Simulation summary

BaPbCaWO6 (space group I-4)
functional: PBEsol
conduction-band effective mass: 0.79 m₀

Hf2ZrSi3N8 (space group P1)
functional: PBE
remark: doubtful
conduction-band effective mass: 1.04 m₀

Sc2TiSiO7 (space group Cm)
functional: PW91
remark: doubtful
conduction-band effective mass: 3.23 m₀

rhombohedral tungsten disulphide
functional: r2SCAN+rVV10
conduction-band effective mass: 0.56 m₀

rhombohedral molybdenum(IV) sulfide, 2D form, 2 layers
functional: PBE+D3(BJ)
remark: doubtful
conduction-band effective mass: 0.49 m₀

In2GaSc2AlN6 (space group Cm)
functional: PBE
conduction-band effective mass: 0.21 m₀

NaLiCu2TiSe4 (space group P-42m)
functional: PBE
conduction-band effective mass: 1.39 m₀

Al3GaTe2Se2 (space group P3m1)
functional: PBE+D3(BJ)
conduction-band effective mass: 0.47 m₀

Cs3Rb5O4 (space group Cm)
functional: LDA
conduction-band effective mass: 0.31 m₀

ZrTiN2Cl2 (space group P2/m)
functional: LDA
conduction-band effective mass: 1.31 m₀

In2HfSiO7 (space group Cm)
functional: PBE
conduction-band effective mass: 0.42 m₀

Pb4HfZr3S12 (space group Pm)
functional: PBE
conduction-band effective mass: 0.70 m₀

Ca2TiSnO6 (space group R3)
functional: r2SCAN+rVV10
remark: doubtful
conduction-band effective mass: 1.29 m₀

ZnInGaTe4 (space group I-4)
functional: PBEsol
remark: doubtful
conduction-band effective mass: 0.09 m₀

SnSi2Ge2 (space group Cm)
functional: LDA
remark: doubtful: the gap is so narrow that the bands may be inverted
conduction-band effective mass: 0.23 m₀

AlInGa2O6 (space group R3)
functional: r2SCAN
conduction-band effective mass: 0.27 m₀